ordered GaAs0.25P0.75 in No. 215 / SCAN (remark: doubtful: the cell isn't fully relaxed) / energy of mixing from GaP and GaAs in the F-43m structure 6.283 meV/atom